First-principles data

Experiment gives GaP0.5As0.5 (alloy, F-43m) a band gap of 2.05 eV. We ran HSE06@PBE on CuAu-ordered Ga2PAs (space group P-4m2) and found that its theoretical VBM–CBM gap is 1.81 eV.